First-principles data

Ga4P2AsSb (P3m1), on the lattice of Al4P2AsSb | HSE | theoretical Eg 0.26 eV
ZrTa5C6 (P-3m1) | vdW-DF-cx | theoretical Eg 0.00 eV
chalcopyrite CdSnP2 (I-42d) | HISS | theoretical Eg 1.67 eV [measured: band gap 1.17 eV (chalcopyrite, direct, lowest interband transition A)]
RhLiRb2Br6 (P-3m1) | DD-r2SCANH | theoretical Eg 4.23 eV
Cu2SbAsS8 (C2) | DD-r2SCANH | theoretical Eg 1.74 eV
Nb2TiBaO8 (P-3m1), -1.5% uniaxial strain along [11-20] | DD-r2SCANH | theoretical Eg 5.67 eV
MoPAs (Cmc2_1) | WC | theoretical Eg 0.00 eV
MnKCsF2Cl4 (I-4m2) | r²SCAN | theoretical Eg 1.33 eV